Calculated properties

CuAsTe (Pnma)
functional: r2SCAN, for the best-conducting or the mean polarisation
remark: above a zero of ε1 at 0.53 eV that is too damped to count
energy of the first plasmon for the polarisation of highest conductivity or averaged over polarisations: 17.03 eV

Y5Gd3O12 (P1)
functional: r2SCAN
remark: without LO-TO splitting
highest-frequency Γ mode without LO–TO splitting: 583 cm^-1

AuSrO2 (C2/m)
functional: HSE06, on the structure from r2SCAN
ε_∞ (HSE06): 5.18

Ba4Hf3O10 (I4/mmm)
functional: HSE06
computed direct gap E_g^dir: 5.31 eV
bandgap calculated with spin–orbit coupling (SOC): 5.16 eV

tetragonal samarium vanadate (I41/amd)
functional: Boltzmann equation in r2SCAN
fraction of the phonon thermal conductivity carried by interband tunneling at 300 K (r2SCAN BTE): 3.45 %
κ_L,max/κ_L,min (r2SCAN, 300 K): 1.28
smallest principal value of the lattice thermal conductivity tensor at 300 K calculated with the r²SCAN functional: 8.14 W/mK
mode-averaged phonon linewidth normalized by frequency at 300 K with the r2SCAN meta-GGA: 1.9 %
average κ_L at 300 K (BTE, r2SCAN): 8.89 W/mK

Y2Te3 (yttrium(III) telluride) (Fddd)
functional: Boltzmann equation in r2SCAN+rVV10
fraction of the phonon thermal conductivity carried by interband tunneling at 300 K (r2SCAN BTE): 6.12 %
ratio of maximum to minimum directional lattice thermal conductivity at 300 K from the Boltzmann transport equation with the r2SCAN functional: 1.13
minimum over directions of the lattice thermal conductivity κ_l at 300 K from r2SCAN Boltzmann transport: 2.76 W/mK
r2SCAN BTE mode-averaged phonon linewidth normalized by frequency at 300 K: 0.98 %
average κ_L at 300 K (BTE, r2SCAN): 2.90 W/mK

Ti3ZrAs4 (P3m1)
functional: r2SCAN
G: 77 GPa
modulus of elasticity in tension: 191 GPa

MgGeSb2 (I-42d)
functional: strained cells' stresses (r2SCAN+rVV10)
P-wave modulus M as provided to AMSET: 74 GPa

Ga3CuTi5 (P63/mcm)
functional: r2SCAN
formation enthalpy: -0.41 eV/atom

double perovskite barium nickel tungstate, temperature: 300, mass of: Ba, mass: 40.0
functional: Boltzmann equation in the hybrid HSE06, with Ba's mass set to 40
mean frequency-normalised phonon broadening at 300 K from HSE06 Boltzmann transport with one element's atomic mass artificially changed: 1.34 %
wave-like tunneling fraction of κ_L at 300 K from the HSE06 Boltzmann transport equation with one element's atomic mass altered: 5.48 %
4ph share of the total scattering rate of heat-carrying phonons at 300 K (HSE06 phonon BTE, mass substitution on one element): 9.1 %
phonon mean free path at 50% cumulative lattice thermal conductivity at 300 K (BTE, HSE06, one element's mass changed): 20.7 nm

Cr2MgSe4 (C2/m), temperature: 300
functional: r2SCAN
four-phonon contribution to the total scattering rate of heat-carrying phonons at 300 K (BTE, r2SCAN): 4.8 %
Λ_50 at 300 K (phonon BTE, r2SCAN): 26.5 nm

CdNd3O (Pm-3m)
functional: r2SCAN
bulk modulus B: 74 GPa

Ca4HfO6 (R-3c)
functional: r2SCAN, from the elastic constants
longitudinal elastic wave velocity of the polycrystalline aggregate: 5.79 km s⁻¹
transverse elastic wave velocity v_t of the polycrystalline material: 3.13 km s⁻¹
Debye characteristic temperature from elastic data: 420 K

CaFe2O4-type Co2CaO4
functional: Boltzmann equation in r2SCAN
fraction of the phonon thermal conductivity carried by interband tunneling at 300 K (r2SCAN BTE): 1.52 %
ratio of maximum to minimum directional lattice thermal conductivity at 300 K from the Boltzmann transport equation with the r2SCAN functional: 2.71
minimum over directions of the lattice thermal conductivity κ_l at 300 K from r2SCAN Boltzmann transport: 18.23 W/mK
r2SCAN BTE mode-averaged phonon linewidth normalized by frequency at 300 K: 0.56 %
average κ_L (r2SCAN, 300 K): 28.91 W/mK

CdCu2SiSeS3 (Cm)
functional: an optimally tuned hybrid (PBE-based, with a spin-orbit correction)
min. direct gap minus E_g (optimally tuned hybrid DFT): 0.00 eV

CuKS (Pnma), (100) face
functional: r2SCAN
valence band maximum below the vacuum level: 3.17 eV